Calculations on CHCC adsorbed on Mo(110) with optB88-vdW//rev-vdW-DF2 (remark: the same calculation in rev-vdW-DF2 missed its lab check) yield a formation energy referenced to gas-phase CH4 and H2 of 2.74 eV.